First-principles data

- B2Al2NP3 (P3m1), -0.5% uniaxial strain along [11-20]: r²SCAN volume per atom 13.4 Å^3/atom